Computed values

Q: What does hybrid DFT (HSE06) give for AlPdO₂ in #166 (remark: without LO-TO splitting)?
A: The top zone-centre optical mode is 787 cm^-1.

Task: estimate the PBE0-1/3 result for ordered CaS₀.₇₅Se₀.₂₅ in #123 (P = 0.5 GPa).
Answer: calculated band gap 4.50 eV